First-principles data

We ran r2SCAN+rVV10 on an isolated slab with 6 metal-atom layers built from bulk P21/c HfO2 in the (-111) orientation (bare, doped with 2 N for O and 1 O vacancy per 44 Å² cell, dopants in the middle layers) (remark: not checked against measurements) and found that its N dopant formation energy with NH3 as the source and H2O as the sink is 3.405 eV per N and its absolute change on doping in the vacuum-level difference between the two faces is 0.30 eV.
When a freestanding (100)-oriented Hf0.5Zr0.5O2 thin film 6 cation layers thick, cut from the ferroelectric orthorhombic Pca2_1 phase (polar axis c, Hf and Zr in alternate planes, 1×2 cell, bare, doped with 2 N for O and 1 O vacancy per 51 Å² cell, dopants in the second cation layer at the face with the lower vacuum level before doping) is calculated with one-shot HSE06 on r2SCAN+rVV10 orbitals and geometries (remark: not checked against measurements), the N dopant formation energy with NH3 as the source and H2O as the sink is 2.780 eV per N.